First-principles data

crystal	space group	system	method	remark	result
As1 Ga6 P2 Sb3	No. 156	+2% (0001) biaxial strain	DFT (r2SCAN)	-	calculated band gap E_g 0.00 eV
C9H3Br2NO2S	C2/c	-	r2SCAN+D4	-	electron band mass 6.05 m_0
CO2	Pa-3	at 2 GPa	DFT (LDA)	doubtful: the pseudopotential, basis or grid may have caused an error	electron band mass 4.67 m_0
Ag2 Cu1 In1 La4	No. 166	-	DFT (r2SCAN)	-	electronic density of states near the Fermi level (within about 0.2 eV) 0.847 states/eV per atom